First-principles data

(110) orthorhombic Cd2SeTe surface [No. 31], 8.0 Å thick by TPSS -> E_vac − E_VBM 5.44 eV
orthorhombic CuLi2PS4 [No. 39] by PET-OMat-S+D3(BJ) (machine-learned potential) -> G_VRH 19.32 GPa, Young's modulus (Voigt–Reuss–Hill average) 51.62 GPa, ω_max(Γ) of the simulation cell 535.1 1/cm, ν (Hill average) 0.336, longitudinal wave speed cL in a polycrystal 5.328 km/s, transverse wave speed cT in a polycrystalline solid 2.648 km/s